Calculated properties

## L10 CoPt, (110)-oriented surface, 3.8 Å thick film
DFT-PBEsol results
average distance from each atom to its closest neighbor: 2.463 Å
distance between the top and bottom atomic planes of the slab: 1.870 Å
minimum interatomic distance: 2.428 Å

## orthorhombic tridymite (SiO2) (C2221), (110) surface, 4.4 Å film
DFT-PBEsol results
electron affinity χ: 2.9 eV
experiment: SiO2 (phase not stated): electron affinity = 0.9 eV

## CdH$_{2}$ (Fm$\bar{3}$m)
DFT (r2SCAN) results
remark: doubtful
single-crystal elastic constant C11: 39.14 GPa
single-crystal elastic constant C12: 72.00 GPa
single-crystal elastic constant C44: -20.35 GPa

## BN (Fmm2), two-dimensional crystal, 3-layer slab
HSE06@PBE results
electron affinity χ: 1.4 eV
experiment: BN (cubic, F-43m): electron affinity = -0.3 eV